First-principles data

We ran PBE+D3(BJ) on Ga2NP [P-6m2] and found that its ΔHf is 0.4 eV atom⁻¹.
When ordered Ba0.5Sr0.5Zr0.5Hf0.5O3 [F-43m, no. 216] is calculated with MACE-MPA-0 (machine-learned potential), the ΔHf is -3.4 eV atom⁻¹.
When Sc2TaSbN4 [P-6m2, no. 187] is calculated with PET-MAD-S 1.6 (machine-learned potential), the ΔHf is -1.2 eV atom⁻¹.
When Hf2SnPtS8 [P2/m, no. 10] is calculated with PBE+D3(BJ), the ΔHf is -1.1 eV atom⁻¹.
When Ta2HfW2C5 [C2/m, no. 12] is calculated with LDA (remark: doubtful: it includes the strain energy of another functional's geometry), the ΔHf is -0.4 eV atom⁻¹.
When a two-dimensional crystal of CdI2 is calculated with rSCAN (remark: doubtful: it includes the strain energy of another functional's geometry), the ΔHf is -0.9 eV atom⁻¹.
When double perovskite Ba2ZnMoO6 is calculated with PBE, the ΔHf is -2.3 eV atom⁻¹.
We ran TPSS on LiCrAsI [P3m1] (remark: doubtful: it includes the strain energy of another functional's geometry) and found that its ΔHf is -0.4 eV atom⁻¹.